Computed values

## Bi4MnS7 (C2/m), (31-1) face, S termination above Bi, from the bulk band edges
r2SCAN results
conduction band minimum below the vacuum level: 3.8 eV